First-principles data

low-density amorphous structure of InGaZnO4 at 4.75 grams per cubic centimetre, Ga atom (bonded to 4 O; 2.89 Å from the defect) at an O vacancy (charge +2; the missing O was bonded to 1 In, 1 Ga and 1 Zn; nearest metals Zn at 2.0 Å, In at 2.3 Å, Ga at 2.9 Å, Zn at 3.2 Å and Ga at 3.3 Å); DFT-r2SCAN (remark: such values missed their lab check; a learned potential made the glass); ⁷¹Ga quadrupole coupling constant (C_Q) 25.3 MHz; EFG asymmetry parameter η 0.71